Calculated properties

perovskite neodymium chromite by r2SCAN+U+rVV10 => modulus of elasticity in shear 101 GPa, elastic modulus (E) 259 GPa
ErPt2Si2 (space group I4/mmm), (1 0 1) surface by r2SCAN => work function φ 3.57 eV
Mg2Nb2VO8 (space group C2/c) by r2SCAN => computed electronic band gap 0.82 eV
ThCr2Si2C (space group P4/mmm) by LDA => formation energy per atom -0.56 eV/atom